DFT results

## reaction MoO2(acac)* → MoO(acac)* + O* on Mo(110), acac: acetylacetonate
harmonic transition-state theory on optB88-vdW//rev-vdW-DF2 results
remark: the same calculation in rev-vdW-DF2 missed its lab check on barriers; the barrier may be too low, as DFT didn't follow the whole path
log10 of the rate constant of the forward reaction in s⁻¹ at 200 °C: 11.5
log10 of the rate constant of the forward reaction in s⁻¹ at 300 °C: 11.8
log10 of the rate constant of the forward reaction in s⁻¹ at 400 °C: 12.0
log10 of the reverse rate coefficient in s⁻¹ per surface site at 300 °C, for unit coverages of the reacting species: 2.7